At the RPBE//rev-vdW-DF2 level, the reaction MoCl* → Mo* + Cl* on Si-terminated Mo3Si(110) precovered with 5.9 Si per nm² (1.35 nm² cell) (remark: the surface itself rearranges; the products may have a lower form, or attract; the top lies below the separated reactants or products) shows a reverse activation barrier from the separately adsorbed products of -0.15 eV.

According to optB88-vdW//rev-vdW-DF2, HCOOH* dissociation into HCO* and OH* on F-precovered Mo(321) (10.8 F/nm²) (simulation cell of 1.11 nm² in the surface plane) (remark: the same calculation in rev-vdW-DF2 missed its lab check on clean surfaces' barriers; the layer rearranges into a higher form than its reference, and a lower one may exist) has a reverse activation barrier from the separately adsorbed products of 1.39 eV.

According to RPBE//rev-vdW-DF2, the reaction Si3H8* → SiH3SiH2* + SiH3* on Si-terminated PtSi(011) (axes b < a < c) precovered with 3.8 CH3 per nm² (simulation cell of 1.58 nm² in the surface plane) has a reverse activation barrier from the separately adsorbed products of 2.15 eV, an energy of the transition state relative to the gas-phase reactant of 1.26 eV and an energy of the transition state less that on the clean surface, both relative to the gas of 0.12 eV.

According to optB88-vdW//rev-vdW-DF2, SiH2I2* → SiHI2* + H* on Ni-precovered Ni/Si-terminated NiSi(111) (7.8 Ni/nm²) (simulation cell of 1.16 nm² in the surface plane) (remark: the same calculation in rev-vdW-DF2 missed its lab check on clean surfaces' barriers; an adsorbate has partly split; an adsorbed state may be short-lived; the path may rise further; only an estimate, as no saddle converged; further bonds break past the saddle; the top lies below the separated reactants or products) has a reverse activation barrier from the separately adsorbed products of -0.23 eV.